First-principles data

At the RPBE//rev-vdW-DF2 level, the RuCl4 + Zn → RuCl3 + ZnCl reaction with all species adsorbed on Ru(0001) (remark: the saddle is only one stage's, and another may be higher; a lower path, on which other bonds change too, may exist; DFT didn't follow the whole path) shows an E_a relative to separately adsorbed reactants of 0.36 eV. At the HSE06-D3(BJ)//r2SCAN+rVV10 level, the reaction O-TaCl4* + GeH4 → O-TaHCl3* + GeH3Cl (ligand swap with a co-reactant; following O-H* + TaCl5 → O-TaCl4* + HCl; the grafted Ta is bonded to one O and one OH of the surface) on OH-terminated α-cristobalite SiO2(101), 4.9 single SiOH/nm² (1.63 nm² supercell) (remark: not checked against measurements) shows an activation barrier from the adsorbed state of 1.03 eV, a ΔE‡ measured from the infinitely separated reactants of 0.66 eV, an E_b,rev referenced to the adsorbed products of 0.37 eV and an E_a,overall incl. desorption (largest energy increase from any state to a later one) of 1.12 eV. According to LAK on r2SCAN geometries, an In atom (bonded to 5 O; 3.61 Å from the defect) at an O vacancy holding one H (charge -1; as H on metal; the missing O was bonded to 1 In, 1 Ga and 1 Zn; nearest metals In at 1.7 Å, Ga at 1.8 Å, Zn at 2.1 Å, Zn at 2.8 Å and Ga at 3.1 Å) in a-InGaZnO4 model prepared by cooling at 3 K/ps (remark: such values missed their lab check, which had only other elements; a learned potential made the glass; metals trap two of the electrons, and in HSE06 such forms are almost never as stable as charge +1) has a quadrupole coupling constant C_Q of ¹¹⁵In of 411 MHz. According to scalar-relativistic ωB97M-V, a neutral Mn atom interacting with a neutral Pb atom in vacuum (lowest electronic state obtained, classical binary collision, repulsive part of the potential only, energy in the centre-of-mass frame) (remark: not checked against measurements) has a σ_m at 100 eV of 4.92 Å², a σ_m at 300 eV of 3.04 Å², a σ_m at 1000 eV of 1.66 Å² and a σ_m at 3000 eV of 0.907 Å². According to PBEsol, W at the Σ11 [1-10] symmetric tilt grain boundary with (113) boundary plane in fcc Cu (1.18 solutes per nm² of boundary) (remark: the same calculation in r2SCAN missed its lab check) has a solute segregation energy from its most stable site in bulk Cu to the most favourable segregation site (negative for exothermic segregation) of -0.21 eV. According to LDA, monoclinic (P21/c) HfO2 with In on 3.12% of the cation sites and Nb on 3.12% of the cation sites (stress-free, one quasi-random Hf30InNbO64 cell) (remark: not checked against measurements) has a computed E_g (counting any defect levels) of 3.1 eV. According to r2SCAN+rVV10, the reaction Mo(cht)(CO)2* + H2 → MoH(CO)2(cht·H)* on amorphous Al2O3 with 7.2 OH per nm², carrying the product of Mo(cht)(CO)3 → Mo(cht)(CO)2* + CO (surface cell area 1.11 nm²) (remark: one patch of a glass that a learned potential made; the slab has a lower form) has a length of the new H-C bond in the product of 1.24 Å and a length of the new Mo-H bond in the product of 1.71 Å. According to harmonic transition-state theory on rev-vdW-DF2, the reaction of adsorbed Ir(CH2CHCH2) with adsorbed O to give adsorbed Ir and adsorbed CH2CH(CH2)O on the (211) surface of iridium (remark: this method missed its lab check on barriers; the saddle is only one stage's, and another may be higher; DFT didn't follow the whole path) has a log10(k_f/s⁻¹) at 200 °C, per site at unit coverages of -13.2, a log10(k_f/s⁻¹) at 300 °C, per site at unit coverages of -8.7, a log10(k_f/s⁻¹) at 400 °C, per site at unit coverages of -5.5 and a log10 of the reverse rate coefficient in s⁻¹ per surface site at 300 °C, for unit coverages of the reacting species of 3.5. According to transition-state theory on HSE06-D3(BJ)//r2SCAN+rVV10, the reaction H2Se(g) → SeH* + H* (dissociative adsorption) at two neighbouring rebonded atoms at a step's foot (bare Si and bare Si) on otherwise H-covered Si(001)-2×1 with rebonded SB steps (4.73 nm² cell) (remark: r2SCAN+rVV10 missed its lab check on barriers) has a log10 k (s⁻¹) for barrier crossing from the adsorbed state, 1000 °C of 11.6. According to rev-vdW-DF2, the band of the bend of NH bonded to Hf and Si (one mode per cell) at the reacting site after the step N-H* + Hf(NEtMe)4 → N-Hf(NEtMe)3* + HNEtMe on β-Si3N4(0001) with 6.0 NH2 and 6.0 NH per nm² (1.5 nm² cell) (remark: not checked against measurements; the product may have lower forms) has an out-of-plane IR intensity per cell of 120 km/mol. According to PW6B95-D3(BJ)//ωB97X-D3(BJ), the gas-phase reaction MoCl5 + Si(OH)2(OSiH3)2 → Mo(OSi(OH)(OSiH3)2)Cl4 + HCl (second reactant: a molecular model of a geminal silanol; surface modeled: silica) (remark: not checked against measurements) has a H(products) − H(reactants) at 298 K of -48.4 kJ mol⁻¹. At the a mean-field microkinetic model on rev-vdW-DF2 (worse than guessing on published processes) level, thermal ALD, film: Al3Sc, starting surface: Al3Sc(111), mixed Al/Sc termination, pulse sequence: ScCl3, Al(CH3)3, H2 (doses: 10 Pa for 2 s then 100 Pa for 10 s then 100 Pa for 10 s, with 5 s purges) (remark: this model missed its lab check; saturation is unsure, as dense layers rebuild the surface; no growth of Al3Sc, with solid C favoured; that may be false, as this functional puts deposition too far uphill; growth may be false, as a reactant would probably just condense) shows a net Al loading per cycle at T = 300 °C of 0.00 atoms/nm² and a net Sc loading per cycle at T = 300 °C of 0.00 atoms/nm². At the r2SCAN+rVV10 with PBEsol's Born charges and ε∞ level, perovskite-phase SrTiO3 with 2 interstitial hydrogen and 1 strontium vacancy for every 8 formula units (lowest-energy config. found, stress = 0, SG Pm, pseudocubic a ≤ b ≤ c, single domain, 0 K, const. strain) (remark: this method missed its lab check; the cell is polar, so this may be a frozen ferroelectric's response; omits the quantum motion that keeps real SrTiO3 non-polar) shows a mean static relative permittivity of 109, a static relative permittivity along the a axis of 107, a static dielectric tensor component ε_bb of 182 and an ε_c(0) of 37.4. At the rev-vdW-DF2 level, the reaction Sc(acac)* + H* → Sc* + Hacac* on Sc/Si-terminated ScSi(010) (axes c < a < b) (Hacac: acetylacetone (enol), acac: acetylacetonate) (remark: the program warned about an electronic state; the saddle is only one stage's, and another may be higher; DFT didn't follow the whole path) shows a breaking Sc-O bond distance at the TS of 2.96 Å, an O-H separation at the saddle point for the nascent bond of 1.02 Å, a modulus of the imaginary harmonic frequency of the transition structure on a rigid slab of 59 cm-1, a net Bader charge of the adsorbate at the transition state of -1.05 e and a ZPE correction to the forward barrier of 0.06 eV. At the r2SCAN-D4//ωB97X-D3(BJ) level, the gas-phase dissociative electron attachment e⁻ + SiMe(OH) → Si(OH)⁻ + CH3 (remark: not checked against measurements) shows an E_th (thermochemical, 0 K) of 2.35 eV. At the HSE06 level, polar o-ZrO2 co-doped on the cation sublattice with Ba (3.12%) and Ta (6.25%) (fully relaxed Zr29Ta2BaO64 supercell, one special quasi-random structure) (remark: not checked against measurements) shows a polycrystalline bulk modulus in the Hill approximation of 189 GPa and a Hill shear modulus, G_H of 100 GPa.